DFT results

Calculations on the intermediate in the aqueous oxidation of the Si-H bond of SiH2F-H by peracetic acid (3 further explicit waters, etchant at 1 mol/L, multistep oxidation; at this point: adduct) with B3LYP-D4/C-PCM yield a Si–H(leaving group) distance of 1.486 angstrom, a Si–O distance to the incoming group of 1.983 angstrom and an angle subtended at the central atom by the added group and the leaving group of 80 deg.

With HSE06 (relaxed in HSE06), we obtain for O_i in a-In-Zn-O (In:Zn = 1:5) (at a site where it rests at charge 0 as a peroxide ion, with O bonded to Zn at 1.99 Å, In at 2.21 Å, and O bonded to Zn at 2.03 Å, In at 2.20 Å, In at 2.47 Å) (remark: a learned potential made the glass; not checked against measurements, and a related check on crystals missed; one site in one model) a charge-state transition level (0/2-) referenced to the VBM of 1.41 eV.

With transition-state theory on ωB97M-V//r2SCAN+rVV10, we obtain for MoO2Cl2 adsorbed on a full inhibitor layer of 1,3-diisopropylimidazol-2-ylidene (bound by IiPr + H* → C9H17N2*; 0.7 per nm²) on amorphous SiO<sub>2</sub> surface with an OH density of 4.1 nm⁻² (1.45 nm² cell, gas at 10 Pa) (remark: not checked against measurements; one patch of a glass that a learned potential made; the slab has a lower form; with estimated vibrations) a log10 of the equilibrium fractional coverage of the molecular (non-dissociated) precursor state at 400 °C, ignoring its reactions of -1.3.

With transition-state theory with Eckart tunneling on PW6B95-D3(BJ)//ωB97X-D3(BJ), we obtain for the gas-phase protolysis SiF4 + HCl → SiClF3 + HF (remark: the same calculation in ωB97M-V missed its lab check on rates) a log10 of the high-pressure-limit rate constant (cm³ molecule⁻¹ s⁻¹) at 100 °C of -34.2, a log10 of the high-pressure-limit rate constant (cm³ molecule⁻¹ s⁻¹) at 200 °C of -29.6, a log10 of the high-pressure-limit rate constant (cm³ molecule⁻¹ s⁻¹) at 300 °C of -26.6 and a log10 of the high-pressure-limit rate constant (cm³ molecule⁻¹ s⁻¹) at 400 °C of -24.4.

Calculations on the aqueous cleavage of the Si-N bond of Si(NHSiH3)2(NH2)-NHSiH3 (a cluster model of silicon nitride) by H3PO4 (3 further explicit waters, etchant at 1 mol/L, associative path) with ωB97M-V/SMD//B3LYP-D4 (remark: this method missed its lab check) yield a ΔE<sub>el</sub>(separated reactants → product complex) of -138.4 kJ mol⁻¹.

With r2SCAN+rVV10, we obtain for fluorinated monoclinic ZrO<sub>2</sub>(001) with 7.5 bridging fluorine atoms per nm², after adsorbing 7.5 HF molecules per nm² (1.07 nm² cell) (remark: a rebuilt layer, which a real surface needn't reach) an E<sub>HOMO</sub> of the slab's top half (vs. vacuum level) of -8.04 eV and a local LUMO energy in the slab's upper half (vacuum level as zero) of -3.64 eV.

With transition-state theory on HSE06-D3(BJ)//r2SCAN+rVV10, we obtain for the reaction Ru(chd)(CO)3 → Ru(chd)(CO)2* + CO (Ru(chd)(CO)3 = tricarbonyl(1,3-cyclohexadiene)ruthenium) on amorphous Al<sub>2</sub>O<sub>3</sub> surface with an OH density of 7.2 nm⁻² (1.11 nm² cell, gas at 10 Pa) (remark: r2SCAN+rVV10 missed its lab check on sticking probabilities; one patch of a glass that a learned potential made; other bonds change too; the slab has a lower form) an Arrhenius activation energy of the surface reaction starting from the adsorbed state at 250 °C of 1.59 eV, a decadic logarithm of the rate coefficient in s⁻¹ for reaction out of the adsorbed state at 250 °C of -1.9, a log k<sub>b</sub> (base 10, backward reaction, s⁻¹) at 250 °C of 5.5 and a log10 of the reaction probability at 250 °C of -11.7.

Calculations on interstitial C near the SiO<sub>2</sub>/4H-SiC interfaces on both polar faces (6.1 Å into the 4H-SiC from interface 2, the C face, (000-1), of 4H-SiC against SiO2, bonded to 1 C + 2 Si at charge +2, bonded to 4 Si at charge -2) with HSE06 (remark: one site in one model; a lower state of another sort isn't counted; this method missed its lab check) yield an optical charge-transition level from charge +2 to +1, relative to the 4H-SiC VBM of 1.32 eV, a lattice relaxation energy following the vertical +2 → +1 transition of 0.51 eV, an optical charge-transition level from charge +1 to +2, relative to the 4H-SiC VBM of 0.31 eV, a lattice relaxation energy following the vertical +1 → +2 transition of 0.50 eV and a total mass-weighted displacement, +2/+1 of 1.0 amu^½ Å.

With ωB97M-V//ωB97X-D3(BJ), we obtain for the gas-phase dissociation GeMe(OH)2⁻ → GeMe(OH)⁻ + OH (remark: not checked against measurements) a dissociation energy at 0 K of 4.32 eV.

With HSE06 on r2SCAN geometries, we obtain for a Zn atom (bonded to 4 O; 2.85 Å from the defect) at an O vacancy (charge 0; the missing O was bonded to 3 In; nearest metals In at 1.5 Å, In at 2.1 Å, In at 2.5 Å, Zn at 2.8 Å and Zn at 3.3 Å) in non-crystalline In–Ga–Zn oxide with [In]:[Ga]:[Zn] = 4:2:3 (remark: such values missed their lab check; a learned potential made the glass; the sign means little, as η is near 1) a ⁶⁷Zn quadrupolar coupling constant C_Q of -15.5 MHz.

With r²SCAN, we obtain for an O atom (bonded to 3 In and 1 Zn; 2.43 Å from the defect) at interstitial H (charge -1; as H on metal; nearest metals In at 1.8 Å, In at 2.0 Å, In at 2.8 Å, In at 3.0 Å and In at 3.4 Å) in non-crystalline In–Ga–Zn oxide with [In]:[Ga]:[Zn] = 3:1:2 (remark: not checked against measurements; a learned potential made the glass; usually not the lowest form at this charge; includes a lasting rearrangement of the glass; without the cell's charged background, about 0.2 eV higher per unit of positive charge; with the core hole its sign may differ) an O 1s XPS binding energy shift (initial-state approximation) referenced to the mean of all O sites in the defect-free film of 0.04 eV and an initial-state O 1s core-level binding energy shift relative to the same atom in the defect-free structure of 0.01 eV.

Calculations on free-standing single layer of 1T-HfS<sub>2</sub> with one adsorbed potassium atom with HSE06 (remark: such sites, shapes and spins missed their lab check) yield a total spin magnetisation (q = +1) of 0.0 μ_B, a d(K–S) to the nearest neighbour at q = +1 of 3.20 angstrom, a h_K above the outer atomic plane (q = +1) of 2.43 angstrom and a Bader partial charge on the K atom, cell charge +1 of 0.92 e.

Calculations on the process Ti(NH<sub>3</sub>)F<sub>4</sub>(a) → Ti(NH<sub>2</sub>)(HF)F<sub>3</sub>(a) at the N/Ti-terminated TiN(100) surface with optB88-vdW//rev-vdW-DF2 (remark: this method puts whole depositions too far uphill) yield an energy of reaction with all species adsorbed separately of 1.35 eV.

Calculations on an O atom (bonded to 2 In and 2 Ga; 2.75 Å from the defect) at an O vacancy holding two H (charge +2; as one H on metal and a hydroxyl; the missing O was bonded to 3 In and 1 Zn; nearest metals In at 2.0 Å, In at 2.3 Å, In at 2.4 Å, Zn at 2.4 Å and Zn at 3.0 Å) in InGaZnO<sub>4</sub> in the amorphous phase with r²SCAN (remark: such values missed their lab check; a learned potential made the glass) yield a ¹⁷O quadrupole coupling C_Q (eQV_zz/h) of 1.84 MHz and an asymmetry parameter of the nuclear quadrupole interaction of 0.67.

With RPBE//r2SCAN+rVV10, we obtain for the reaction Mg(HCOO)* + F* + HCOOH(g) → Mg(HCOO)2* + HF(g) at a top Mg atom (originally bonded to 5 F) on MgF<sub>2</sub>(110) surface (1.58 nm² cell) (remark: not checked against measurements; a state may be metastable) a reaction energy for uptake of the ligand of 0.84 eV.

With HSE06, we obtain for interstitial Cu in 2H-MoSe2 (space group P63/mmc) (with the pure elements as reservoirs) (remark: a lower state may be missing; not checked against measurements) a midgap formation energy of 1.10 eV, a stable charge state q at midgap E<sub>F</sub> of 1 e, an energy of formation for net charge +1 with the electron chemical potential at the VBM of 0.39 eV and an energy of formation for net charge 0 with the electron chemical potential at the VBM of 1.56 eV.

With transition-state theory on r2SCAN+rVV10, we obtain for H2O adsorbed on a full inhibitor layer of bis(dimethylamino)dimethylsilane (bound by SiMe2(NMe2)2 → SiC6H17N2* + ½ H2; 1.9 per nm²) on clean (0001) surface of ruthenium (1.57 nm² cell, gas at 10 Pa) (remark: this method missed its lab check on layers' densities and losses; the reference surface relaxed to a lower form) a log10 of the equilibrium fractional coverage of the molecular (non-dissociated) precursor state at 250 °C, ignoring its reactions of -6.6.

Calculations on Cl<sub>C</sub> in cubic diamond (carbon) (charge +1) with HSE06 (remark: from a small supercell, whose images affect the defect strongly) yield a Cl self-force constant along the softest principal axis of 36.3 eV/Å², a middle eigenvalue of the on-site force-constant matrix of Cl of 38.5 eV/Å² and a Cl self-force constant along the stiffest principal axis of 38.5 eV/Å².

Calculations on PdIn (space group Pm-3m) with r²SCAN (remark: not checked against measurements) yield a squared free-carrier (Drude) plasma energy of 64.1 eV².

Calculations on an isolated system of one neutral scandium atom and one neutral lead atom (lowest electronic state found) with scalar-relativistic r2SCAN yield a gap from the lowest to the next electron configuration found with the atoms 2.4 Å apart of 0.13 eV and a gap from the lowest to the next electron configuration found with the atoms 2.6 Å apart of 0.02 eV.

With harmonic transition-state theory on optB88-vdW//rev-vdW-DF2, we obtain for CH<sub>2</sub>CHC(O)CHCHCCH(a) → CHCHC(O)CHCHCCH(a) + H(a) on the Mo(110) facet (remark: the same calculation in rev-vdW-DF2 missed its lab check on barriers) a log10 of the forward rate constant in s⁻¹ at 200 °C of 7.2, a log10 of the forward rate constant in s⁻¹ at 300 °C of 8.2, a log10 of the forward rate constant in s⁻¹ at 400 °C of 8.9, a 300 °C reverse rate constant per site at unit coverages, log10(k/s⁻¹) of 2.6 and a log10 of the fraction of gas-phase collisions with the surface that lead to reaction at 300 °C of 0.0.

Calculations on the gas-phase dissociation TiFCl3⁻ → TiCl3⁻ + F with ωB97M-V//ωB97X-D3(BJ) (remark: not checked against measurements; unsure, as CCSD(T) disagrees) yield a dissociation energy at 0 K of 5.99 eV.

With r2SCAN+rVV10, we obtain for polar orthorhombic ZrO<sub>2</sub> (space group 29) with cation-site Sr at 6.25% and compensating O vacancies on 3.12% of the O sublattice ((001) film at +2% biaxial strain, one quasi-random Zr30Sr2O62 cell, single domain, axis 1 the long one and 3 along the polarization as counted from fluorite) (remark: not checked against measurements) an elastic constant C<sub>44</sub> of 75 GPa, an elastic constant C<sub>55</sub> of 55 GPa and an elastic constant C<sub>66</sub> of 78 GPa.

Calculations on an isolated pair of neutral Ni and Rb atoms (lowest electronic state found, relative to the separate atoms) with scalar-relativistic LDA (remark: not checked against measurements) yield a potential energy of interaction with the atoms 2 Å apart of -1.362 eV, a potential energy of interaction with the atoms 2.2 Å apart of -1.578 eV and a potential energy of interaction with the atoms 2.4 Å apart of -1.790 eV.